Simulation summary

Ga substituting for Si in Ca3Co4Si4 (space group I-42m) (1 in 12) was studied in r²SCAN, where its density of states within about 0.4 eV of the Fermi energy equals 0.547 states/eV per atom.
The Pb$_{Na}$ defect (site 1 of 2) in rhombohedral I6 Na2 Sb1 Tl1 (space group R3, no. 146) (1 in 8) was studied in r²SCAN, where its a-axis length equals 8.074 Å, its c lattice constant equals 22.45 Å, its avg. dopant–NN distance (6 neighbors) equals 3.253 Å and its relative change in mean atomic volume equals 1.413 %.